When HCOOH adsorbed on Ge(100)-(2×1), with one Cl on each dimer atom (coverage 0.78 per nm², intact) is calculated with HSE06-D3//r²SCAN+rVV10 (remark: not checked against measurements), the energy of adsorption, negative when adsorption is favorable is -0.45 eV.
We ran binary-encounter-Bethe (BEB) theory on G0W0 levels//ωB97X-D3(BJ) on gaseous CH3OO (name: methylperoxyl radical) (remark: not checked against measurements) and found that its electron-impact TICS at 12 eV is 0.0776 Å², its electron-impact TICS at 15 eV is 0.400 Å², its electron-impact TICS at 20 eV is 1.42 Å², its electron-impact TICS at 30 eV is 3.34 Å², its electron-impact TICS at 50 eV is 5.27 Å² and its electron-impact TICS at 70 eV is 5.92 Å².
When a Zr atom (bonded to 4 N, and to 3 N of the surface) of intact adsorbed Zr(NMe2)4 on bare β-Si3N4(0001) (coverage 0.67 per nm²) is calculated with r²SCAN ΔSCF on r²SCAN+rVV10 geometries (remark: its lab check passed, but had no case like this; the surface is metastable, as it has a lower form; partly dissociated, with a bond stretched by over 18%; its calibration, in a metal, may not carry over; less sure for a transition metal in a compound), the binding energy Eb of the zirconium 3d5/2 level with respect to the vacuum level of the surface without adsorbates (calibrated to one measured line) is 187.09 eV.
When an In atom (bonded to 5 O; 3.92 Å from the defect) at an O vacancy (charge 0; the missing O was bonded to 1 In and 2 Ga; nearest metals Ga at 1.1 Å, Ga at 1.7 Å, In at 2.6 Å, In at 3.0 Å and Zn at 3.3 Å) in amorphous mixed oxide of indium, gallium and zinc in the atomic proportions 2:1:1 is calculated with DFT (r2SCAN) (remark: such values missed their lab check, which had only other elements; a learned potential made the glass), the ¹¹⁵In nuclear quadrupole coupling constant (C_Q) is -77 MHz and the asymmetry ηQ of the quadrupole coupling tensor is 0.62.
When the gas-phase reaction Ta(SiH3)Cl4 → TaCl4 + SiH3 is calculated with a collision-limit estimate on r²SCAN-D4//PBE0-D3(BJ) (remark: not checked against measurements), the log10 of the upper-bound first-order rate constant (s⁻¹) in the high-pressure limit at 200 °C is -1.4 and the log10 of the upper-bound first-order rate constant (s⁻¹) in the high-pressure limit at 300 °C is 2.0.
When the etch step *Zn + *SH + HF(g) + HF(g) → *Zn-F + HF(g) + H2S(g) (HF turning SH into H2S, with a second HF as the proton's relay) on zinc-blende ZnS(110) with one H₂S per top-layer Zn, one third dissociated into SH and H (1.22 nm² cell) is calculated with r²SCAN+rVV10 (remark: the reference surface relaxed to a lower form; the saddle covers only part of the step), the r(Zn-F) at the TS, bond formed is 2.07 Å, the r(F-H) at the TS, bond formed is 1.08 Å, the r(S-H) at the TS, bond formed is 1.41 Å, the F-H distance at the transition state, a bond that the reaction breaks, shorter of two is 1.20 Å, the F-H interatomic distance at the saddle point, longer of two bonds the reaction breaks is 1.54 Å and the sulfur-zinc distance in the transition-state geometry, for the bond that breaks is 2.42 Å.
We ran transition-state theory with Eckart tunneling on ωB97M-V//ωB97X-D3(BJ) on the protonolysis reaction ZrCl₄ + HN(CH₃)₂ → Zr(N(CH₃)₂)Cl₃ + HCl in the gas phase (remark: this method missed its lab check on rates) and found that its log₁₀ of the rate coefficient in cm³ molecule⁻¹ s⁻¹ at 100 °C in the high-pressure limit is -21.6, its log₁₀ of the rate coefficient in cm³ molecule⁻¹ s⁻¹ at 200 °C in the high-pressure limit is -19.9, its log₁₀ of the rate coefficient in cm³ molecule⁻¹ s⁻¹ at 300 °C in the high-pressure limit is -18.8 and its log₁₀ of the rate coefficient in cm³ molecule⁻¹ s⁻¹ at 400 °C in the high-pressure limit is -18.0.
When the reaction SiHCl₃* → SiHCl₂* + Cl* on Si-terminated NiSi₂(111) precovered with 8.7 Cl per nm² (1.15 nm² cell) is calculated with rev-vdW-DF2 (remark: the barrier may be too high, as the path starts above the reactants' lowest state; the surface itself rearranges; the layer rearranges into a higher form than its reference, and a lower one may exist), the stretched Si-Cl bond length in the TS geometry (bond breaking) is 2.35 Å, the magnitude of the TS imaginary frequency with the slab atoms held fixed is 113 cm-1, the q_ads(TS), net Bader charge is -0.23 e and the ΔZPE‡ (forward) is -0.03 eV.
We ran PBE0-D3(BJ) on r²SCAN+rVV10 geometries on one Xe atom in amorphous SiO2 of ordinary density, built by bond switching (at one cell's bottleneck, in a ring of 8 Si and 8 O atoms, centred 2.06 Å from the nearest atom of the undisturbed glass, closest contact Xe to O 2.81 Å) (remark: not checked against measurements; the glass is a bond-switching model) and found that its overall permeation barrier along the optimal minimum-energy path (MEP) through the glass, referenced to the isolated gas species is 2.44 eV and its ETS − E_min for diffusion (TS: highest point of the easiest path through the glass, min: lowest-energy site) is 2.71 eV.
When the NbOI₂-type TaOI₂ monolayer (in a form with no polar shift, on the polar form's lattice) is calculated with r²SCAN+rVV10 (remark: not checked against measurements; it has no polar well), the energy referenced to the polar configuration is 0.0 meV per 8-atom cell.
When TiN(100) with Ti in place of one N atom 4.3 Å below the surface (Ti relaxes off the site) is calculated with r²SCAN+rVV10 on rescaled rev-vdW-DF2 geometries (remark: the same calculation in rev-vdW-DF2 missed its lab check on pure metals; run without spin, though it may be magnetic), the replacement energy of N by Ti, with solid Ti as the Ti source and gaseous NH₃ minus 3/2 H₂ as the N reservoir is 9.32 eV.
When an O atom (of a hydroxyl; neighbours In at 2.08 Å (which has 5 O), In at 2.29 Å (6 O), In at 2.44 Å (6 O); H at 0.971 Å; 0.97 Å from the defect) at interstitial H (charge -1; as a hydroxyl; nearest metals In at 2.6 Å, In at 2.7 Å, In at 3.2 Å, In at 3.2 Å and In at 3.4 Å) in a-In-Zn-O (cation ratio In:Zn = 1:1) is calculated with DFT (r2SCAN) (remark: such values missed their lab check; a learned potential made the glass; it may ionize in a larger cell; metals trap two of the electrons, and in HSE06 such forms are almost never as stable as charge +1), the ¹⁷O QCC (C_Q) is -5.76 MHz and the asymmetry ηQ of the quadrupole coupling tensor is 0.38.
When the transition state for diffusion of N into the Si-terminated MnP-type RhSi(011) surface (axes b < a < c, the most weakly bound atom of an adsorbed layer of 5.1 N atoms/nm² (4 per cell), with the others left on the surface, between its most stable site on the surface and that up to 2.15 Å deep) is calculated with rev-vdW-DF2 (remark: the saddle leads to a state with another adatom moved), the max. host atom displacement (combined effect of all N in the cell) is 2.14 Å and the energy cost of the host-lattice distortion caused by all N atoms in the cell together is 5.31 eV.
When silicon–carbon bond rupture by HF together with a second HF in water for the Si(OH)₂F–CH₃ cluster representing a low-k organosilicate (3 further explicit waters, etchant at 1 mol/L, its parts already together, associative path) is calculated with r²SCAN-D4/SMD//B3LYP-D4 (remark: this method missed its lab check), the free energy of the pre-reaction complex with respect to the isolated reactants at 25 °C is 13.5 kJ mol⁻¹, the Gibbs free energy of the first transition state (Si-F bond formation) relative to the separated reactants at 25 °C is 49.3 kJ mol⁻¹, the relative Gibbs energy of intermediate 1 (adduct, 25 °C, separated reactants = 0) is 31.1 kJ mol⁻¹, the ΔG‡ of TS2 measured from the separated reactants at 25 °C (Si–F formation with 2 H transfers) is 86.3 kJ mol⁻¹, the ΔG of the second intermediate vs. separated reactants (adduct, 25 °C) is 30.2 kJ mol⁻¹ and the Gibbs free energy of TS3 relative to separated reactants, Si-C cleavage with H transfer, at 25 °C is 125.9 kJ mol⁻¹.
We ran RPBE ΔSCF on r²SCAN+rVV10 geometries on a Si atom (in C4H10NSi; bonded to N, and to 3 Rh of the surface) of reacted SiH3(NEt2) (split into C4H10NSi (on Rh) and 3 × H (on Rh)) on clean Rh(111) (coverage 1.01 per nm²) (remark: not checked against measurements; other products may be lower) and found that its core-level Si 2p3/2 binding-energy shift (relative to Si bonded to 3 H and N in gaseous SiH3(NEt2), after adding the adsorbate-free surface's work function) is -2.12 eV.
We ran ωB97M-V/C-PCM//B3LYP-D4 on the aqueous-phase hydrolysis of the Zr-O linkage by water in the Zr(OH)₃-OZr(OH)₃ cluster representing ZrO₂ (3 further explicit waters, in pure water, hydrolysis) (remark: this method missed its lab check; includes the metal's uptake of water; the metal may hold too few waters; forms with a further bridge, which can be much lower, were left out) and found that its free energy of the pre-reaction complex with respect to the isolated reactants at 25 °C is -132.0 kJ mol⁻¹, its relative Gibbs free energy of the Zr–O cleavage TS at 25 °C (separated reactants = 0) is -73.4 kJ mol⁻¹ and its ΔG(separated reactants → product complex) at 25 °C is -84.5 kJ mol⁻¹.
We ran r²SCAN-D4//ωB97X-D3(BJ) on the oxidative addition reaction Ru(CO)₃ + SiHCl₃ → RuH(SiCl₃)(CO)₃ in the gas phase (remark: the same calculation in ωB97M-V missed its lab check on transition metals' reaction enthalpies) and found that its 298 K reaction enthalpy is -184.4 kJ mol⁻¹.
We ran HSE06-D3(BJ)//r²SCAN+rVV10 on the reaction Ga* + 3 F* + 3 CF3COOH(g) → Ga vacancy + Ga(CF3COO)3(g) + 3 HF(g) at a top Ga atom (originally bonded to 5 F) on fivefold site on the (011̄2) surface of GaF₃ (2.01 nm² cell) (remark: r2SCAN+rVV10 missed its lab check on which materials etch) and found that its net reaction energy per atom removed is 3.80 eV.
When a Ga atom (bonded to 4 O; 3.18 Å from the defect) at interstitial H (charge -1; as a hydroxyl; nearest metals Ga at 2.5 Å, Ga at 2.6 Å, Ga at 3.1 Å, Ga at 3.1 Å and Ga at 3.2 Å) in amorphous Ga2O3 is calculated with LAK on r²SCAN geometries (remark: such values missed their lab check; a learned potential made the glass; metals trap two of the electrons; includes a lasting rearrangement of the glass), the nuclear quadrupole coupling constant C_Q of ⁷¹Ga is 14.3 MHz.
When the reaction InI3* → In vacancy + InI3(g) at a top In atom (originally bonded to 3 O and 3 F) on fluorine-terminated bixbyite-type In₂O₃(111) with a F surface density of 3.4 nm⁻² (1.78 nm² cell) is calculated with HSE06-D3(BJ)//r²SCAN+rVV10 (remark: not checked against measurements; a state may be metastable), the energy required for desorption of the etch product is 5.34 eV.
We ran B3LYP-D4/C-PCM on the fourth transition state in the aqueous cleavage of the Si-Si bond of SiH(NH2)2-SiH3 (a cluster model of silicon-rich nitride) by water (3 further explicit waters, in pure water, associative path; at this point: Si-Si breaks) and found that its Si–Si distance to the leaving group is 3.078 Å and its imaginary frequency magnitude is 167 cm-1.
We ran DFT (r2SCAN) on a nearest-neighbor S_C–B_C pair in cubic diamond (C) (in its lowest form at each charge) and found that its transition level ε(0/+1) measured from the VBM is 3.16 eV, its pressure coefficient of the (+1/0) transition level relative to the valence band maximum is 4 meV/GPa and its d[EC − ε(+1/0)]/dP is 1 meV/GPa.
When the bound C–vacancy pair, with the vacancy on the Si site, in ZrSi₂ (Cmcm, no. 63) (the lowest of the inequivalent Si sites, C next to 2 Si) is calculated with r²SCAN+rVV10 on rescaled r²SCAN geometries (remark: not checked against measurements), the vacancy trapping energy of interstitial carbon neglecting zero-point energy (positive when trapping is favorable) is 1.65 eV and the Eb(C–vacancy) for interstitial C (positive = bound, incl. r²SCAN ZPE) is 1.71 eV.
When an O atom (neighbours Ga at 1.90 Å (which has 4 O), Ga at 1.98 Å (5 O), In at 2.20 Å (5 O), In at 2.23 Å (5 O); 2.24 Å from the defect) at an O vacancy (charge +2; the missing O was bonded to 3 In; nearest metals In at 1.9 Å, In at 2.3 Å, In at 2.3 Å, Ga at 3.0 Å and Ga at 3.5 Å) in amorphous InGaZnO4 (cooled at 3 K/ps) (1 eV broadening, energy scale calibrated to ZnO's measured peak) is calculated with r²SCAN with half a core hole (remark: not checked against measurements; a learned potential made the glass), the oxygen K-edge photoabsorption cross section at peak 1 of 2 is 1.19 Mb and the O K-edge absorption cross section at the 2nd of 2 peaks is 1.19 Mb.
When a Ga atom (neighbours O at 1.80, 1.91, 1.98, 2.03 and 2.09 Å; nearest metal Ga at 2.99 Å; 2.48 Å from the defect) at interstitial H (charge +1; as a hydroxyl; nearest metals Zn at 2.5 Å, Ga at 2.5 Å, Zn at 2.5 Å, Zn at 2.6 Å and Ga at 2.8 Å) in a-Ga-Zn-O (cation ratio Ga:Zn = 1:1) is calculated with LAK ΔSCF on r²SCAN geometries (remark: not checked against measurements; a learned potential made the glass; includes a lasting rearrangement of the glass; without the cell's charged background, about 0.2 eV higher per unit of positive charge), the Ga 2p chemical shift in binding energy, referenced to the average of all Ga sites in the defect-free film is 0.42 eV.
When the reaction O-AlMeCl* + H2O → O-AlCl(OH)* + CH4 (co-reactant's ligand exchange; following O-H* + AlMe2Cl → O-AlMeCl* + CH4; the grafted Al is bonded to one O and one OH of the surface) on hydroxylated hexagonal La₂O₃(0001) surface with 10.0 OH/nm² (1.20 nm² cell) is calculated with RPBE//r²SCAN+rVV10 (remark: not checked against measurements), the E_ads before reaction (negative = bound) is -0.28 eV, the E_rxn (separated products vs. separated reactants) is -1.49 eV, the reaction energy at the most stable site found, from separated reactants to separated products is -1.53 eV, the reaction energy to the adsorbed product state, referenced to the separated reactants, before desorption is -1.38 eV and the energy required to desorb the gaseous product is -0.10 eV.
When the Pᵢ defect in rhombohedral BaTiO₃ (in the growth that favours it most, with chemical potentials relative to the elements of -0.31 eV for P) is calculated with r²SCAN with HSE06 band edges + a polaron self-interaction correction (remark: a lower state may be missing; not checked against measurements), the formation energy (charge +2, Fermi level at VBM) is -0.97 eV.
We ran RPBE//r²SCAN+rVV10 on the reaction Al* + F* + Ga(NMe2)3(g) → Al(NMe2)* + GaF(NMe2)2(g) at a top Al atom (originally bonded to 3 F and 3 O) on α-Al₂O₃(0001) slab with a fluorinated surface holding 10.2 F per nm² (in a rebuilt form of the surface, 1.37 nm² cell) (remark: not checked against measurements; the surface has many rebuilt forms, and lower ones may exist) and found that its ligand uptake energy (negative = exothermic) is -0.50 eV.
We ran r²SCAN molecular dynamics on the recoil ejection of Mg from the surface of bare MgO(100) (kick 50° from the outward normal at a random open azimuth to the Mg atom, which has 5 Mg-O bonds to the surface and lies 0.04 Å below the highest atom, 1.41 nm² cell at 0 K, one trajectory after a recoil of 18.21 eV) and found that its spin moment inside the atomic spheres of the magnesium at 60.93 fs is 0.16 μ_B, its spin moment inside the atomic spheres of the magnesium at 80.39 fs is 0.10 μ_B and its spin moment inside the atomic spheres of the magnesium at 106.52 fs is 0.08 μ_B.
When a freestanding 4.91-nm-thick (110)-oriented thin film of Mo (Im3̄m, no. 229) (22 atomic layers, 300 K, current along [1-1-1], by projection on atomic spheres) is calculated with DFT (r2SCAN), the fraction of the ballistic conductance carried by layer 7 from the top is 4.3 %, the fraction of the ballistic conductance carried by layer 8 from the top is 4.4 %, the fraction of the ballistic conductance carried by layer 9 from the top is 4.4 %, the fraction of the ballistic conductance carried by layer 10 from the top is 4.4 %, the fraction of the ballistic conductance carried by layer 11 from the top is 4.4 % and the fraction of the ballistic conductance carried by layer 12 from the top is 4.4 %.
We ran r²SCAN with HSE06 band edges on the Co_Al defect in ordered In₀.₅Al₀.₅P (P4̄m2, no. 115) (remark: less sure for a partly filled d or f shell; this method missed its lab check) and found that its transition level ε(-1/0) measured from the VBM is 0.52 eV and its transition level ε(-1/0) measured down from the CBM is 1.74 eV.
We ran r²SCAN+rVV10 on the reaction F* + BF2* → BF3 (ligand's removal by a reducing agent's fragment; following BF3 → BF2* + F*; the grafted B is bonded to two Cu of the surface) on clean Cu(111) (0.88 nm² cell) (remark: not checked against measurements) and found that its forward activation energy is 0.28 eV and its reverse barrier height with respect to the products in their adsorbed state is 1.40 eV.